With r2SCAN meta-GGA, we obtain for tetragonal Ta-Ni-Pt compound Ta₃Ni₄Pt₂ in No. 139 a V/N of 14.1 Å^3/atom.